PET-OMat-S (machine-learned potential) predicts that tetragonal Bi2AsN [P4/mmm] (cell parameters taken from Y2AsN) has a frequency of the lowest Γ-point optical mode (negative values denote imaginary frequencies) of -240.9 cm^-1.
GGA-PBEsol gives BaMg2Cu2 [I4/mmm] (+1.5% uniaxial strain along [001]) a frequency of the lowest Γ-point optical mode (negative values denote imaginary frequencies) of 96.14 cm^-1.
r²SCAN gives tetragonal RbNaOsO4 [I-4] a frequency of the lowest Γ-point optical mode (negative values denote imaginary frequencies) of 87.92 cm^-1, an average high-frequency dielectric constant of 2.459 and a static refractive index n(0) averaged over directions of 1.568.
PET-OMat-S (machine-learned potential) predicts that tetragonal Al2Te3 [I41md] has a frequency of the lowest Γ-point optical mode (negative values denote imaginary frequencies) of 37.18 cm^-1.
GGA-PBEsol gives cubic SnGe5N8 [F-43m] a frequency of the lowest Γ-point optical mode (negative values denote imaginary frequencies) of 148.7 cm^-1, an average high-frequency dielectric constant of 7.318, a directionally averaged lattice thermal conductivity κ_L at 300 K of 31.13 W/m·K, a direction-averaged lattice contribution to the thermal conductivity at 300 K with every element isotopically pure of 32.75 W/m·K, a static refractive index n(0) averaged over directions of 2.705 and a Δn (n_e − n_o) of 0.000.
r²SCAN predicts that orthorhombic Mn3Ga2Al [Cmmm] (+1.5% [010]/[001] shear strain) has a frequency of the lowest Γ-point optical mode (negative values denote imaginary frequencies) of 158.8 cm^-1.
r²SCAN gives Nb4CuAl [I422] a frequency of the lowest Γ-point optical mode (negative values denote imaginary frequencies) of 98.26 cm^-1.
PET-OMAD-S (machine-learned potential) predicts that orthorhombic InGa3As4 [Pmm2] (biaxial ε_∥ = -0.5%, (010) plane) has a frequency of the lowest Γ-point optical mode (negative values denote imaginary frequencies) of 48.76 cm^-1.
HSE gives cubic Au3Cu [Pm-3m] (+3.6% [110]/[001] shear strain) a frequency of the lowest Γ-point optical mode (negative values denote imaginary frequencies) of 79.87 cm^-1.
HSE gives monoclinic WO3 [P21/c] ([100] axis strained by -3%, remaining dimensions unchanged) a frequency of the lowest Γ-point optical mode (negative values denote imaginary frequencies) of 39.48 cm^-1.
GGA-PBEsol predicts that monoclinic Mg4InGaAs2N8 [Pm] (cell parameters taken from Mg4InGaSb2N8) has a frequency of the lowest Γ-point optical mode (negative values denote imaginary frequencies) of 112.3 cm^-1, an average high-frequency dielectric constant of 5.715 and a static refractive index n(0) averaged over directions of 2.390.
r²SCAN predicts that tetragonal CsRb2KH4 [P4/mmm] ((001) biaxial strain, ε_∥ = -4.5%, ε_⊥ = 0) has a frequency of the lowest Γ-point optical mode (negative values denote imaginary frequencies) of 20.97 cm^-1.
vdW-DF2 predicts that orthorhombic MgSnZn2O4 [Pmm2] has a frequency of the lowest Γ-point optical mode (negative values denote imaginary frequencies) of 99.00 cm^-1.
GGA-PBEsol gives Hf2TiN2 [R3m] a frequency of the lowest Γ-point optical mode (negative values denote imaginary frequencies) of 63.50 cm^-1.
r2SCAN+rVV10 gives tetragonal BeC2 [P42/mnm] a frequency of the lowest Γ-point optical mode (negative values denote imaginary frequencies) of -443.7 cm^-1.
LDA predicts that 1T-NbSe2 (at a pressure of 8 GPa) has a frequency of the lowest Γ-point optical mode (negative values denote imaginary frequencies) of 165.8 cm^-1.